We ran PBEsol on rescaled r2SCAN geometries on a free-standing wire, 0.61 nm across and running along [111], of HfN (hafnium nitride) [Fm-3m, cubic] (wire stoichiometry Hf10N10, 20-atom 1D unit cell, alternative spin state, summed moment 1.45 μB/cell, max. local moment 0.18 μB) (remark: partly reconstructed from the ideal cut) and found that its relative energy per cell of 20 atoms (reference spin state: largest moment 0.17 μB, sum of moments 0.8 μB) is 0.017 eV.